DFT results

| Formula | Space group | Theory | Result |
|---|---|---|---|
| PdCo3 | P6_3/mmc, hexagonal | r2SCAN with spin–orbit coupling | local orbital moment on Pd for spin quantisation along the c axis 0.023 Bohr magnetons; orbital contribution to the Pd magnetic moment with spins oriented along the a axis 0.022 Bohr magnetons |
| AlFeVC | P-3m1, trigonal | r2SCAN with spin–orbit coupling | local orbital moment on V for spin quantisation along the c axis -0.002 Bohr magnetons; local orbital moment on Fe for spin quantisation along the c axis 0.011 Bohr magnetons; orbital contribution to the V magnetic moment with spins oriented along the a axis 0.000 Bohr magnetons; orbital contribution to the Fe magnetic moment with spins oriented along the a axis 0.018 Bohr magnetons |